Simulation summary

Task: estimate the r2SCAN+rVV10 result for rhombohedral ordered GeTe₀.₂₅Se₀.₇₅ (R3m).
Answer: calculated band gap 0.22 eV

Q: What does HSE06 hybrid DFT give for tetragonal MoC (I4₁md)?
A: The calculated band gap is 0.00 eV.
As measured, MoC (phase not stated) has a band gap of 0 eV (a metal, no gap).

Q: What does HSE06 hybrid DFT give for tetragonal PbF₄ (I4/mmm)?
A: The calculated band gap is 3.68 eV.

Task: estimate the r2SCAN meta-GGA result for Li2In3Si2Sb (Imm2).
Answer: calculated band gap 0.57 eV

Q: What does HSE06 hybrid DFT give for triclinic BaPdSc₄O₄(OH)₈ (P1̄)?
A: The calculated band gap is 3.47 eV.

Task: estimate the an optimally tuned hybrid with spin-orbit coupling result for tetragonal NaCaWReO₈ (I4̄).
Answer: calculated band gap 5.53 eV

Task: estimate the r2SCANh result for monoclinic Cs₂AuCdAlSiP₄ (P2).
Answer: calculated band gap 1.66 eV

Q: What does r2SCAN meta-GGA give for orthorhombic Ba₂MoO₅ (Pna2₁)?
A: The calculated band gap is 3.15 eV.